Q: What does r2SCAN meta-GGA give for CdAl2GeAs4 (P-42m)?
A: The calculated band gap is 0.00 eV.

Task: estimate the DD-RSH-CAM with spin-orbit coupling result for HgCdSi2As4 (P2221).
Answer: calculated excess of the least direct gap over the band gap by DD-RSH-CAM 0.00 eV

Q: What does r2SCAN meta-GGA give for the (001) surface of Pt2AsTe3 (C2/m) (slab: large)?
A: The adsorption energy of C by r2SCAN is 4.60 eV, the adsorption energy of CH3 by r2SCAN is 0.20 eV and the adsorption energy of C less that of CH3 by r2SCAN is 4.40 eV.

Task: estimate the band alignment (HSE06, as a correction to r2SCAN) result for the (201) TaHfSmO6 surface (P212121, No. 19) (against: GaAs) (remark: about 0.9 eV more on a face of like energy; 4f levels left out).
Answer: barrier for holes from GaAs by HSE06 2.04 eV